CsN₃ in R3̄m, rhombohedral by SCAN+rVV10 → calculated E_g 4.12 eV